Simulation summary

UVP [Pnma]; r2SCAN meta-GGA; mean net atomic charge of U from Bader analysis 0.78 e; mean net atomic charge of V from Bader analysis 0.80 e; mean net atomic charge of P from Bader analysis -1.58 e
CuPt8Y3 [R3m, no. 160]; r2SCAN meta-GGA; mean net atomic charge of Y from Bader analysis 1.83 e; mean net atomic charge of Pt from Bader analysis -0.70 e; mean net atomic charge of Cu from Bader analysis 0.12 e
AmSi2O2N2 [P1]; r2SCAN meta-GGA; mean net atomic charge of Am from Bader analysis 1.58 e; mean net atomic charge of Si from Bader analysis 3.23 e; mean net atomic charge of O from Bader analysis -1.60 e; mean net atomic charge of N from Bader analysis -2.42 e
Rb3LaHo2Se6 [C2/m]; r2SCAN+rVV10; mean net atomic charge of Rb from Bader analysis 0.79 e; mean net atomic charge of La from Bader analysis 1.85 e; mean net atomic charge of Ho from Bader analysis 1.91 e; mean net atomic charge of Se from Bader analysis -1.34 e
RhNi3Ca2Sb4 [P-4m2, no. 115]; r2SCAN meta-GGA; mean net atomic charge of Ca from Bader analysis 1.43 e; mean net atomic charge of Ni from Bader analysis -0.39 e; mean net atomic charge of Rh from Bader analysis -0.77 e; mean net atomic charge of Sb from Bader analysis -0.23 e
AlNiCoHf [F-43m, no. 216]; r2SCAN meta-GGA; mean net atomic charge of Hf from Bader analysis 1.48 e; mean net atomic charge of Co from Bader analysis -1.30 e; mean net atomic charge of Ni from Bader analysis -1.46 e; mean net atomic charge of Al from Bader analysis 1.28 e
CuNi3La6 [P21/m, no. 11]; r2SCAN meta-GGA; mean net atomic charge of La from Bader analysis 0.92 e; mean net atomic charge of Ni from Bader analysis -1.41 e; mean net atomic charge of Cu from Bader analysis -1.28 e
PaSr2Na3Te6 [C2/m, no. 12]; r2SCAN+rVV10; mean net atomic charge of Na from Bader analysis 0.86 e; mean net atomic charge of Sr from Bader analysis 1.46 e; mean net atomic charge of Pa from Bader analysis 1.97 e; mean net atomic charge of Te from Bader analysis -1.24 e
La2Pt4ZnSb3 [P-4m2]; r2SCAN meta-GGA; mean net atomic charge of La from Bader analysis 1.65 e; mean net atomic charge of Pt from Bader analysis -1.14 e; mean net atomic charge of Zn from Bader analysis 0.38 e; mean net atomic charge of Sb from Bader analysis 0.30 e
PtCa3LiO6 [R-3c, no. 167]; r2SCAN meta-GGA; mean net atomic charge of Li from Bader analysis 0.90 e; mean net atomic charge of Ca from Bader analysis 1.59 e; mean net atomic charge of Pt from Bader analysis 1.69 e; mean net atomic charge of O from Bader analysis -1.23 e
CoTe2 [Pa-3, no. 205]; r2SCAN meta-GGA; mean net atomic charge of Co from Bader analysis 0.25 e; mean net atomic charge of Te from Bader analysis -0.13 e
Sc8P3OS3 [R-3m]; r2SCAN meta-GGA; mean net atomic charge of Sc from Bader analysis 1.57 e; mean net atomic charge of P from Bader analysis -2.03 e; mean net atomic charge of O from Bader analysis -1.55 e; mean net atomic charge of S from Bader analysis -1.65 e
Ru3WTa4 [I4/mmm, no. 139]; r2SCAN meta-GGA; mean net atomic charge of Ta from Bader analysis 1.11 e; mean net atomic charge of W from Bader analysis -0.82 e; mean net atomic charge of Ru from Bader analysis -1.21 e
YRu4As12 [Im-3]; r2SCAN meta-GGA; mean net atomic charge of Y from Bader analysis 1.86 e; mean net atomic charge of Ru from Bader analysis -0.08 e; mean net atomic charge of As from Bader analysis -0.13 e
Au4Rh [I4/m, no. 87]; r2SCAN meta-GGA; mean net atomic charge of Rh from Bader analysis 0.16 e; mean net atomic charge of Au from Bader analysis -0.04 e
CuLa4Ge3 [Pmm2, no. 25]; r2SCAN meta-GGA; mean net atomic charge of La from Bader analysis 1.24 e; mean net atomic charge of Cu from Bader analysis -0.98 e; mean net atomic charge of Ge from Bader analysis -1.32 e
AlNiCoMn [F-43m, no. 216]; r2SCAN meta-GGA; mean net atomic charge of Mn from Bader analysis 0.49 e; mean net atomic charge of Co from Bader analysis -1.08 e; mean net atomic charge of Ni from Bader analysis -1.26 e; mean net atomic charge of Al from Bader analysis 1.84 e
GaZn2Rh4Zr [P4/mmm, no. 123]; r2SCAN meta-GGA; mean net atomic charge of Zr from Bader analysis 1.73 e; mean net atomic charge of Rh from Bader analysis -0.75 e; mean net atomic charge of Zn from Bader analysis 0.35 e; mean net atomic charge of Ga from Bader analysis 0.58 e
Tc2Zr3Mg [P4/mmm, no. 123]; r2SCAN meta-GGA; mean net atomic charge of Zr from Bader analysis 1.03 e; mean net atomic charge of Tc from Bader analysis -1.81 e
SnGaPt5 [P4/mmm, no. 123]; r2SCAN meta-GGA; mean net atomic charge of Pt from Bader analysis -0.41 e; mean net atomic charge of Ga from Bader analysis 1.04 e; mean net atomic charge of Sn from Bader analysis 1.04 e
Rh4HfCaSi4 [P4/mmm, no. 123]; r2SCAN meta-GGA; mean net atomic charge of Ca from Bader analysis 1.40 e; mean net atomic charge of Hf from Bader analysis 1.79 e; mean net atomic charge of Rh from Bader analysis -1.12 e; mean net atomic charge of Si from Bader analysis 0.32 e
Ba2Pt6GaB [R-3m]; r2SCAN meta-GGA; mean net atomic charge of Ba from Bader analysis 1.32 e; mean net atomic charge of Pt from Bader analysis -0.57 e; mean net atomic charge of Ga from Bader analysis 0.56 e; mean net atomic charge of B from Bader analysis 0.24 e
Ir3Te4Se2 [C2/m]; r2SCAN meta-GGA; mean net atomic charge of Ir from Bader analysis -0.19 e; mean net atomic charge of Te from Bader analysis 0.21 e; mean net atomic charge of Se from Bader analysis -0.14 e
ScSr2O3Cl [P4/nmm, no. 129]; r2SCAN meta-GGA; mean net atomic charge of Sr from Bader analysis 1.60 e; mean net atomic charge of Sc from Bader analysis 2.01 e; mean net atomic charge of O from Bader analysis -1.46 e; mean net atomic charge of Cl from Bader analysis -0.83 e